Calculated properties

According to LAK ΔSCF on r²SCAN geometries, an In atom (with a share of the trapped electrons; neighbours O at 2.16, 2.17, 2.32 and 2.39 Å; nearest metal Ga at 2.64 Å; 2.59 Å from the defect) at an O vacancy holding one H (charge -1; as H on metal; the missing O was bonded to 2 Ga and 1 Zn; nearest metals Ga at 2.0 Å, Ga at 2.2 Å, In at 2.6 Å, Zn at 2.6 Å and Ga at 3.3 Å) in underdense amorphous InGaZnO4 of density 5.24 g/cm³ (remark: not checked against measurements; a learned potential made the glass; it may ionize in a larger cell; metals trap two of the electrons, and in HSE06 such forms are almost never as stable as charge +1; without the cell's charged background, about 0.2 eV higher per unit of positive charge) has an In 3d binding energy relative to the average for indium in the defect-free film of -0.34 eV.